| crystal | space group | system | method | remark | result |
|---|---|---|---|---|---|
| MgLaNO | P4/mmm | - | DFT (PBEsol) | - | lowest optical phonon at the zone centre (negative if imaginary) -233.2 cm⁻¹ |
| Na₂InGaH₄ | Amm2 | +0.8% [001] uniaxial strain | r2SCAN meta-GGA | - | energy relative to the unstrained cell 0.124 meV/atom; uniaxial stress, positive in tension 0.306 GPa |
| MgNiO₂ | I4₁/amd | - | HSE06 hybrid DFT | not the ground state | lattice constant a 4.194 Å; lattice constant c 8.367 Å; density 5.189 g/cm³; mean distance to the nearest neighbour 2.090 Å; shortest distance from Ni to its first shell of neighbours 2.096 Å; longest distance from Ni to its first shell of neighbours 2.097 Å |
| VAg₂ | P6/mmm | - | SevenNet-0 (machine-learned potential) | not the ground state | lowest optical phonon at the zone centre (negative if imaginary) -66.81 cm⁻¹ |